First-principles data

## HfZrTiN3 in P3m1
GGA-PBE results
N(E) within ~0.4 eV of EF: 0.336 states/eV per atom

## θ-CuGa2
r²SCAN results
N(E) within ~0.4 eV of EF: 0.235 states/eV per atom

## Ti3Zn3N in Fd-3m, O_N, 1 out of 4
GGA-PBEsol results
N(E) within ~0.4 eV of EF: 0.703 states/eV per atom

## PdNiSi2 in Pmc21
GGA-PBE results
lattice parameter a: 3.399 Å
unit-cell parameter b: 5.929 Å
unit cell dimension c: 5.410 Å